Relaxed structures from a DFT study of the aqueous cleavage of the Ge-Si bond of GeH(SiH3)(OH)-SiH3 (a cluster model of SiGe) by water (helped by H3PO4); 3 further explicit waters

They can include metastable forms and fragments. Learned potentials proposed many of the starting structures.

The reactants' complex (1 Ge, 19 H, 9 O, 1 P and 2 Si atoms, singlet), relaxed in B3LYP-D4 in a continuum of water:
32
pbc="F F F"
O 0.008 0.91 0.289
Ge -1.455 1.806 1.002
Si -1.702 0.685 3.103
Si -3.213 1.542 -0.608
O -0.792 -0.759 -2.946
O -0.449 -1.559 -0.204
P 0.66 -2.646 0.071
O 1.348 -2.279 1.441
O 1.744 -2.513 -1.066
O 0.092 -4.009 0.093
O 0.902 1.325 -2.2
O 2.274 0.169 1.446
O 3.026 -0.224 -1.161
H 0.291 1.219 -0.618
H -1.001 3.275 1.151
H -2.806 1.305 3.877
H -0.435 0.792 3.871
H -2.011 -0.746 2.858
H -3.521 0.099 -0.761
H -4.43 2.261 -0.151
H -2.776 2.092 -1.916
H -1.706 -0.496 -3.133
H -0.819 -1.148 -2.049
H -0.239 -0.578 0.027
H 1.75 -1.353 1.512
H 2.244 -1.637 -1.128
H 0.307 0.637 -2.58
H 1.732 0.844 -1.996
H 2.579 0.62 2.248
H 1.433 0.613 1.154
H 3.01 0.026 -0.207
H 3.96 -0.275 -1.416

The products' complex (1 Ge, 19 H, 9 O, 1 P and 2 Si atoms, singlet), relaxed in B3LYP-D4 in a continuum of water:
32
pbc="F F F"
O 1.179 1.539 -0.066
Ge 2.166 0.122 -0.664
Si 4.301 0.095 0.429
Si -1.183 -0.579 -3.423
O 1.14 -1.786 2.461
O -3.272 -0.051 1.054
P -1.721 -0.014 0.92
O -1.396 1.313 0.139
O -1.346 -1.216 -0.023
O -1.057 -0.087 2.256
O -4.731 0.135 -1.065
O 1.229 -1.382 -0.219
O 1.085 1.644 2.646
H 1.281 1.674 0.913
H 2.046 0.201 -2.188
H 5.104 -1.023 -0.123
H 4.077 -0.101 1.881
H 4.981 1.389 0.181
H -1.053 -0.387 -4.89
H -0.759 0.658 -2.73
H -2.602 -0.873 -3.102
H 0.343 -1.207 2.493
H 1.83 -1.284 2.921
H -3.822 0.028 0.199
H -0.398 1.437 -0.035
H -0.341 -1.309 -0.182
H -4.877 1.062 -1.315
H -4.288 -0.261 -1.834
H -0.33 -1.715 -3.003
H 1.341 -1.607 0.743
H 0.8 2.497 3.006
H 0.273 1.088 2.621

An intermediate (1 Ge, 19 H, 9 O, 1 P and 2 Si atoms, singlet), relaxed in B3LYP-D4 in a continuum of water:
32
pbc="F F F"
O 0.205 -1.449 -0.72
Ge 0.257 -0.599 -2.317
Si -1.49 -1.346 -3.783
Si -2.962 -2.036 -0.266
O 3.763 -0.065 4.361
O 1.69 1.801 1.968
P 0.9 0.475 2.242
O 1.263 0.087 3.708
O 1.488 -0.62 1.296
O -0.588 0.618 2.132
O -1.86 1.27 0.098
O 1.963 2.415 -0.508
O -0.118 1.145 -1.774
H -0.756 -1.733 -0.512
H 1.736 -0.594 -2.722
H -2.768 -0.748 -3.337
H -1.54 -2.825 -3.748
H -1.163 -0.879 -5.154
H -3.959 -2.646 -1.238
H -3.632 -0.649 -0.199
H -3.561 -2.568 1.027
H 4.253 0.723 4.074
H 4.209 -0.807 3.921
H 1.794 2.067 0.981
H 2.253 0.028 3.938
H 0.929 -0.931 0.481
H -1.316 1.006 0.964
H -2.508 0.536 -0.061
H 1.854 3.366 -0.664
H 1.218 1.982 -0.994
H -0.364 1.732 -2.51
H -1.19 1.246 -0.682

An intermediate (1 Ge, 19 H, 9 O, 1 P and 2 Si atoms, singlet), relaxed in B3LYP-D4 in a continuum of water:
32
pbc="F F F"
O 1.643 -1.574 0.16
Ge 1.368 -1.306 -1.6
Si -0.401 -2.656 -2.497
Si -0.928 -3.073 1.378
O -1.724 0.512 1.342
O 2.428 0.288 1.686
P 1.68 1.645 1.563
O 2.62 2.572 2.43
O 0.33 1.604 2.34
O 1.521 2.115 0.146
O -1.688 1.185 -1.323
O -0.714 3.585 -0.66
O 0.744 0.497 -1.682
H 0.832 -2.061 0.588
H 2.752 -1.145 -2.227
H -0.103 -4.065 -2.158
H -0.4 -2.458 -3.967
H -1.678 -2.198 -1.908
H -1.759 -4.077 0.594
H -2.086 -2.163 1.794
H -0.825 -3.845 2.685
H -1.796 0.659 0.37
H -1.725 -0.458 1.462
H 2.111 -0.471 1.053
H 2.331 3.498 2.515
H -0.488 1.146 1.89
H -2.375 1.125 -2.004
H -1.501 2.152 -1.164
H -1.146 3.998 0.103
H 0.101 3.169 -0.299
H 1.141 1.131 -0.981
H -0.264 0.669 -1.627

An intermediate (1 Ge, 19 H, 9 O, 1 P and 2 Si atoms, singlet), relaxed in B3LYP-D4 in a continuum of water:
32
pbc="F F F"
O -2.84 1.211 0.411
Ge -2.205 0.267 1.758
Si -0.112 0.83 2.795
Si -1.454 -2.089 -0.391
O 3.658 1.214 0.356
O 0.201 0.213 0.034
P 0.266 1.32 -0.998
O 0.57 0.701 -2.435
O 1.477 2.301 -0.672
O -0.972 2.165 -1.128
O 2.433 -1.207 0.3
O -4.726 -0.14 -1.147
O 2.403 -1.213 -2.432
H -2.129 1.633 -0.177
H -3.433 -0.384 2.41
H 0.774 -0.345 2.72
H 0.412 2.059 2.175
H -0.487 1.09 4.209
H -0.073 -2.585 -0.291
H -2.433 -3.201 -0.343
H -1.739 -1.174 -1.505
H 3.822 1.551 1.25
H 3.362 0.279 0.478
H -1.756 -1.372 0.934
H 1.282 -0.01 -2.45
H 2.302 1.877 -0.28
H 1.542 -0.757 0.296
H 2.376 -1.944 0.925
H -4.061 0.359 -0.623
H -4.253 -0.399 -1.951
H 3.259 -0.905 -2.768
H 2.536 -1.347 -1.463
